Simulation summary

When the indium titanium oxide In2Ti2O7 (#12) (under biaxial strain of +2% in the (001) plane) is calculated with DFT (r2SCAN), the average volume per atom is 14.0 Å3/atom.
When the vanadium germanide VGe2 (#139) is calculated with DFT (r2SCAN), the formation enthalpy is -0.09 eV atom⁻¹.
We ran DFT (r2SCAN) on La2FeAlO6 (C2/m) (+2% biaxial strain in the (001) plane) (remark: doubtful) and found that its CBM effective mass is 2.60 m_e.
When Mg2AgGaSeO3 (Cm) is calculated with LMBJ, the CBM effective mass is 0.32 m_e.
We ran DFT-PBEsol on the magnesium palladium oxide MgPd4O8 (#166) (shear strain of +1.2% between the [11-20] and [1-100] directions) and found that its computed bandgap energy is 0.00 eV.
We ran RPA@r2SCAN on TeAsBr (#12) and found that its formation enthalpy is -0.27 eV atom⁻¹.
We ran GAM on Na3CrH6 (C2/m) and found that its largest atomic spin magnetic moment is 3.125 μB.
When the lanthanum chromium aluminum oxide La2CrAlO6 (#123) is calculated with DFT (r2SCAN) (remark: not the ground state), the CBM effective mass is 0.66 m_e.